{"formula": "Ir(111), with a quarter layer of O in fcc hollows (2×2)", "case": "surface Ir atom (bonded to H and 9 Ir; 1.2 Å below the adsorbate-free surface's top heavy atom) beside adsorbed atomic H, coverage 0.98 per nm²", "xc": "RPBE ΔSCF on r²SCAN+rVV10 geometries", "iridium 4f7/2 electron binding energy below the Fermi level after calibration against a single experimental peak [eV]": 60.41, "binding energy offset of the iridium 4f7/2 photoemission peak from the substrate's own peak [eV]": -0.40}